{"formula": "rutile GeO₂:Ta (P42/mnm) with Ta_Ge on 2.08% of Ge sites, 7.5×10²⁰ cm⁻³", "case": "periodic array of neutral dopants, at the undoped r2SCAN lattice, no spin-orbit coupling", "xc": "r²SCAN", "remark": "not checked against measurements; dopant states pin the Fermi level, so the carrier count is an estimate", "mean energy of the second-lowest majority-spin Ta d level in the conduction band above the valence band edge [eV]": 4.42, "onset of the second-lowest majority-spin Ta d-derived conduction-band level above the VBM [eV]": 4.38, "second-lowest majority-spin Ta d CB-level top, E − E_VBM [eV]": 4.47, "fractional occupancy of the second-lowest Ta d-derived level in the conduction band, majority spin [%]": 0.0, "Ta-projected weight of the second-lowest majority-spin Ta d level within the conduction band [%]": 59}